Computed values

C14H10IN3O2 in P-1, triclinic / r²SCAN+rVV10 / I-site Vzz: 109 ×10²¹ V/m² / ηQ(I): 0.13 / magnitude of CQ(I): 1816 MHz / position of the highest-frequency peak in the iodine NQR spectrum: 543 MHz
Ta3NpNa4N8 in R-3m, rhombohedral / r²SCAN / Ta-site Vzz: 15.9 ×10²¹ V/m² / ηQ(Ta): 0.29 / magnitude of CQ(Ta): 1221 MHz / position of the highest-frequency peak in the tantalum NQR spectrum: 259 MHz